Calculated properties

rev-vdW-DF2 run on solid Rh(acac)(C2H4)2, molecular crystal, space group Pnma, 4 formula units per primitive cell finished: mean Rh–O bond distance = 2.043 Å, mean Rh–C bond distance = 2.119 Å, shortest intermolecular C···H distance = 2.74 Å, shortest intermolecular O···H distance = 2.50 Å, shortest intermolecular C···C distance = 3.67 Å, shortest intermolecular Rh···C distance = 3.72 Å